DFT results

## Al3As2Sb (No. 119)
PET-MAD-S 1.6 (machine-learned potential) results
G_Hill: 35.21 GPa
aggregate Young's modulus Y (VRH): 88.63 GPa
elastic modulus C11: 113.1 GPa
elastic modulus C12: 24.39 GPa
elastic modulus C13: 45.53 GPa
elastic modulus C33: 93.23 GPa

## AgCuMn2P2 (Pmm2)
LDA results
magnetic moment per atom: 0.00 μB/atom

## CdF4Zn, 2D sheet, uniaxially strained by +3.6% along a shortest lattice vector
PBE+SOC results
E_vac − E_VBM: 8.60 eV

## CdF12K4Ni3 (No. 166)
PBE+U results
average volume per atom: 15.6 Å3/atom